{"formula": "rock-salt YS", "sg": "Fm-3m", "case": "element: Y, at: L", "xc": "PBEsol, harmonic", "root-mean-square displacement of Y along one axis at 298 K by PBEsol [Å]": 0.084}
{"formula": "hexagonal yttrium bismuthide", "sg": "P6_3/mmc, No. 194", "case": "element: Y", "xc": "PBEsol, harmonic", "root-mean-square displacement of Y along one axis at 298 K by PBEsol [Å]": 0.092}
{"formula": "trigonal Al2C2Y", "sg": "P-3m1, No. 164", "case": "element: Y", "xc": "PBEsol, harmonic", "root-mean-square displacement of Y along one axis at 298 K by PBEsol [Å]": 0.059}